Crystal & System & Method & Remark & q(Ir) (Hirshfeld, product) [e] \\
\hline
gas-phase oxidative addition Ir(MeCp) + Si2H6 → Ir(MeCp)(SiH3)2 & - & ωB97X-D3(BJ) & - & 0.06 \\
formation of Ir(CH$_{2}$CHCH$_{2}$)(SiH$_{3}$)$_{2}$(CO)$_{3}$ from Ir(CH$_{2}$CHCH$_{2}$)(CO)$_{3}$ and Si$_{2}$H$_{6}$ by gas-phase oxidative addition & - & ωB97X-D3(BJ) & - & 0.02 \\
the gas-phase oxidative addition Ir(acac)(CO)2 + CH3CH2I → Ir(C2H5)(acac)I(CO)2 & acac: acetylacetonate & ωB97X-D3(BJ) & the path may end in a higher isomer of the product & 0.27 \\
gas-phase insertion of Ir(acac) into NH$_{3}$ to form IrH(acac)(NH$_{2}$) & acac: acetylacetonate & ωB97X-D3(BJ) & - & 0.17 \\
oxidative addition reaction [Ir(cod)(acac)] + SiH$_{4}$ → [IrH(SiH$_{3}$)(cod)(acac)] in the gas phase & acac: acetylacetonate, cod: 1,5-cyclooctadiene & ωB97X-D3(BJ) & - & 0.17 \\